## otherwise clean Ge(001)-2×1, reaction Cl* + H* → HCl(g) (recombinative desorption) at neighbouring atoms of two dimers in one row (Ge-Cl and Si-H), 2.56 nm² cell
r²SCAN+rVV10 results
remark: this method missed its lab check on barriers; no saddle was found
activation energy: 2.14 eV

## α-cristobalite SiO2(101) with 4.9 single silanols per nm², etch step (*CH2)(*O)2SiF + H2O(g) → (*CH2)(*O)SiF(OH) + *OH (H2O breaking the Si-O back bond; CH2 in place of one of the site's O neighbours), 1.63 nm² cell
rev-vdW-DF2//r²SCAN+rVV10 results
remark: r2SCAN+rVV10 missed its lab check on barriers; a higher saddle may lie on the way
activation energy E_a with respect to the adsorbed reactant state: 1.63 eV
TS energy relative to isolated reactants: 1.01 eV
reverse activation barrier: 1.04 eV

## hydroxylated m-ZrO2(-111) with 4.5 bridging OH/nm², reaction MoOCl4 → MoOCl3* + Cl*, supercell area of 1.33 nm²
HSE06-D3(BJ)//r²SCAN+rVV10 results
remark: r2SCAN+rVV10 missed its lab check on barriers; includes a rearrangement of the surface
reaction barrier from the adsorbed state: 0.98 eV

## Mo (110), bare, reaction SiMe(NMe2)3 → SiMe(NMe2)2* + NMe2* (SiMe(NMe2)3 = tris(dimethylamino)(methyl)silane), supercell area of 1.12 nm²
rev-vdW-DF2//r²SCAN+rVV10 results
remark: r2SCAN+rVV10 missed its lab check on barriers; the saddle may be that of another motion
reaction barrier from the adsorbed state: 0.02 eV
E_TS relative to the separated reactants: -1.43 eV
max ΔE‡ from a minimum on the path: 0.38 eV

## β-Si3N4(0001) with 6.0 OH and 6.0 NH per nm², reaction EtOH → OEt* + H* (by O-H scission, opening one of the surface's Si-N bonds; EtOH = ethanol), 1.50 nm² cell
ωB97M-V//r²SCAN+rVV10 results
remark: r2SCAN+rVV10 missed its lab check on barriers; the slab has a lower form
reaction barrier from the adsorbed state: 2.41 eV
E_TS relative to the separated reactants: 1.65 eV

## Si(100)-(2×1):Cl with one Cl per dimer atom, etch step (*Si)2(*SiCl)SnCl + HCl(g) → (*Si)(*SiCl)SnCl2 + *SiH (HCl breaking the Sn-Si back bond; Sn in place of the reacting Si atom), in-plane cell area of 1.18 nm²
RPBE//r²SCAN+rVV10 results
remark: r2SCAN+rVV10 missed its lab check on barriers; a higher saddle may lie on the way; a lower path may exist
activation energy E_a with respect to the adsorbed reactant state: 2.04 eV
TS energy relative to isolated reactants: 2.07 eV
reverse activation barrier: 1.13 eV
largest energy rise from any state to a later one on the reaction profile (overall barrier): 2.07 eV

## AlN(10-10), with one NH2 on each top Al and one H on each top N, reaction N-H* + AlMe2Cl → N-AlMeCl* + CH4 (first ligand exchange), 0.93 nm² cell
HSE06-D3(BJ)//r²SCAN+rVV10 results
remark: r2SCAN+rVV10 missed its lab check on barriers
energy barrier measured from the adsorbed state: 1.32 eV
E_TS relative to separated reactants: -0.61 eV
activation energy of the reverse reaction starting from the adsorbed products: 2.24 eV

## bare Ir(111) facet, reaction Me* → CH2* + H* (ligand's decomposition on a metal; following CH4 → Me* + H), surface supercell of 1.02 nm²
r²SCAN+rVV10 results
activation energy: 0.30 eV
barrier for the reverse reaction: 0.34 eV

## a-TiO2 with a surface OH coverage of 4.1 per nm², reaction O-H* + MoCl5 → O-MoCl4* + HCl, supercell area of 1.46 nm²
r²SCAN+rVV10 results
remark: this method missed its lab check on barriers; includes a surface proton's move; one patch of a glass that a learned potential made
reaction barrier from the adsorbed state: 0.53 eV

## amorphous Al2O3 with 7.2 OH per nm², reaction OH* + ethanedithiol → C2H5S2* + H2O (ethanedithiol = 1,2-ethanedithiol), 1.11 nm² cell
HSE06-D3(BJ)//r²SCAN+rVV10 results
remark: r2SCAN+rVV10 missed its lab check on barriers; one patch of a glass that a learned potential made; the slab has a lower form
reaction barrier from the adsorbed state: 0.51 eV
E_TS relative to the separated reactants: -0.60 eV

## a-HfO2 with a surface OH coverage of 6.7 per nm², reaction O-H* + SiMe3(OMe) → O-SiMe3* + MeOH (SiMe3(OMe) = methoxytrimethylsilane), supercell area of 1.19 nm²
rev-vdW-DF2//r²SCAN+rVV10 results
remark: r2SCAN+rVV10 missed its lab check on barriers; one patch of a glass that a learned potential made
reaction barrier from the adsorbed state: 1.05 eV
E_TS relative to the separated reactants: 0.00 eV

## a-Ta2O5 with a surface OH coverage of 4.7 per nm², reaction Ru(tmm)(CO)3 → Ru(tmm)(CO)2* + CO (Ru(tmm)(CO)3 = tricarbonyl(trimethylenemethane)ruthenium), supercell area of 1.27 nm²
rev-vdW-DF2//r²SCAN+rVV10 results
remark: r2SCAN+rVV10 missed its lab check on barriers; one patch of a glass that a learned potential made; the slab has a lower form
reaction barrier from the adsorbed state: 1.63 eV
E_TS relative to the separated reactants: 0.89 eV

## clean (001) surface of silicon with 2×1 periodicity, reaction SiH4(g) → SiH3* + H* (dissociative adsorption; SiH3 goes to the As atom and H to the Si atom) at the two atoms of one dimer (bare Si and bare As), surface supercell of 2.36 nm²
HSE06-D3(BJ)//r²SCAN+rVV10 results
remark: r2SCAN+rVV10 missed its lab check on barriers; its electronic state is in doubt
energy barrier measured from the adsorbed state: 0.33 eV
E_TS relative to separated reactants: 0.25 eV
barrier for the reverse reaction: 1.63 eV
maximum uphill energy along the reaction pathway, from any state to any later one: 0.33 eV

## clean monoclinic WO3(001) surface, etch step CH3F(g) → CH3 (on 1 O) + F (on 1 W) (CH3F breaking its C-F bond), cell area 1.08 nm²
rev-vdW-DF2//r²SCAN+rVV10 results
remark: not checked against measurements
energy barrier from the adsorbed state: 1.65 eV
transition state energy with respect to the separated reactants: 1.04 eV
reverse activation barrier, E_a,rev: 1.71 eV

## W (110), bare, reaction MoCl5 → MoCl4* + Cl* at a full inhibitor layer of thiophene (bound by thiophene → C4H4S*; 2.7 per nm²), supercell area of 1.48 nm²
optB88-vdW//r²SCAN+rVV10 results
remark: not checked against measurements; from a constrained structure, not a true saddle; the adsorbed precursor is ionized, so this holds only at about one per cell
reaction barrier from the adsorbed state: 0.88 eV

## bare Ru(0001), reaction CoCp2 → C10H9Co* + H* (by C-H scission; CoCp2 = bis(cyclopentadienyl)cobalt), 1.01 nm² cell
rev-vdW-DF2//r²SCAN+rVV10 results
remark: r2SCAN+rVV10 missed its lab check on barriers
reaction barrier from the adsorbed state: 0.22 eV
E_TS relative to the separated reactants: -1.44 eV

## Ge(100)-(2×1):H with one H per dimer atom, etch step (*Ge)2GeF2 + HCl(g) → (*Ge)GeClF2 + *GeH (HCl breaking the Ge-Ge back bond; once the site has reacted with 1 HF), in-plane cell area of 1.28 nm²
HSE06-D3(BJ)//r²SCAN+rVV10 results
remark: r2SCAN+rVV10 missed its lab check on barriers
activation energy E_a with respect to the adsorbed reactant state: 1.95 eV
TS energy relative to isolated reactants: 1.64 eV
reverse activation barrier: 1.79 eV

## Cu(100) with a terrace F coverage of 1.0 nm⁻², etch step *CuF + *F → CuF2(g) (the Cu is an adatom, and takes F from the terrace), cell area 1.01 nm²
r²SCAN+rVV10 results
remark: not checked against measurements; a higher saddle may lie on the way
activation energy: 0.25 eV
E_a,rev (from the adsorbed products): 0.37 eV

## bare TiN(100), reaction MoOF4 → MoOF3* + F* at a full inhibitor layer of acetic acid (bound by AcOH → C2H3O2* + ½ H2; 5.6 per nm²), 1.78 nm² cell
rev-vdW-DF2//r²SCAN+rVV10 results
remark: not checked against measurements; from a constrained structure, not a true saddle; its electronic state is in doubt; the adsorbed precursor is ionized, so this holds only at about one per cell; the inhibitors move aside, over an unknown barrier
reaction barrier from the adsorbed state: 1.28 eV

## Co (0001), bare, reaction CoCp2 → C10H9Co* + H* (by C-H scission; CoCp2 = bis(cyclopentadienyl)cobalt) at a full inhibitor layer of (dimethylamino)trimethylsilane (bound by SiMe3(NMe2) → SiC5H14N* + ½ H2; 2.0 per nm²), supercell area of 1.47 nm²
rev-vdW-DF2//r²SCAN+rVV10 results
remark: not checked against measurements; its electronic state is in doubt; the inhibitors move aside, over an unknown barrier
reaction barrier from the adsorbed state: 0.39 eV
energy change of reaction from isolated reactants to adsorbed products: -0.84 eV

## RuAl(110) with 4.0 Cl per nm² on its terrace, etch step *AlCl2 + *Cl → AlCl3(g) (the Al is an adatom, and takes Cl from the terrace), 1.00 nm² cell
RPBE//r²SCAN+rVV10 results
remark: not checked against measurements; its electronic state is in doubt; r2SCAN+rVV10's magnetism here may be an artefact
activation energy: 0.24 eV
E_a,rev (from the adsorbed products): 0.13 eV
maximum energy climb along the path through desorption, from any state to a later one: 0.94 eV